DFT results

We ran HSEsol on Sr4CaHg in P4/mmm and found that its calculated bandgap energy is 0.00 eV.